Formula  Space group  Functional  Remark  Result
SrPbHf2S4O2  Imm2  MACE-MPA-0 (machine-learned potential)  doubtful: the cell and its end members may not have kept one structure  E_mix (ref. SrPbHf2O6 and SrPbHf2S6, both Imm2) 20.54 meV atom⁻¹
LiSeO3F  #12  vdW-DF3-opt2  -  theoretical band gap 3.47 eV